| crystal | system | functional | remark | result |
|---|---|---|---|---|
| free-standing (110) slab of polar orthorhombic (Pca21) ZrO2 with 16 cation layers | polar c axis, bare surfaces | r²SCAN+rVV10 | this method missed its lab check | (d_7,8 − d_bulk)/d_bulk for cation planes numbered from the surface (mean over both sides of the slab) -0.3 %; (d_8,9 − d_bulk)/d_bulk for cation planes numbered from the surface (mean over both sides of the slab) 0.1 % |
| free-standing (011) slab of polar orthorhombic (Pca21) HfO2 with 8 cation layers | c as the polar axis, biaxial strain of -3%, no adsorbates | r²SCAN+rVV10 | this method missed its lab check; it may have no barrier to the lower form; only metastable | percent change in the distance between cation planes 7 and 8 with respect to the bulk (counting from the positively polarized surface) -13.5 % |
| free-standing (011) slab of polar orthorhombic (Pca21) Hf0.5Zr0.5O2 with 12 cation layers | polar c axis, layer-by-layer Hf/Zr ordering, coverage of 3 H2O on each face with 1 H⁺ relocated from the positive to the negative face, both per 37 Å² | r²SCAN+rVV10 | not checked against measurements | percent change in the distance between cation planes 7 and 8 with respect to the bulk (counting from the positively polarized surface) -0.2 %; percent change in the distance between cation planes 8 and 9 with respect to the bulk (counting from the positively polarized surface) 0.2 %; percent change in the distance between cation planes 9 and 10 with respect to the bulk (counting from the positively polarized surface) -0.1 %; percent change in the distance between cation planes 10 and 11 with respect to the bulk (counting from the positively polarized surface) 1.1 %; percent change in the distance between cation planes 11 and 12 with respect to the bulk (counting from the positively polarized surface) -4.0 % |